DFT results

crystal, space group, case, theory, surface energy per unit area [J/m2]
InTiCo2 (311) surface, No. 225, -, r²SCAN, 2.22
half-Heusler NiMgSb (111) surface, -, without spin polarization, r²SCAN, 1.09